Simulation summary

A substitutional Y dopant (Y(Si)) in diamond cubic Si (Fd-3m) (charge state -1, Y relaxed off-center) was studied in DFT (r2SCAN) (remark: rough, as an atom is too loosely held to be harmonic), where its on-site IFC of Y (softest axis) equals 4.7 eV/Å², its on-site force constant of Y along the intermediate principal axis equals 4.7 eV/Å² and its on-site spring constant k_max of yttrium in the direction of greatest stiffness equals 11.5 eV/Å².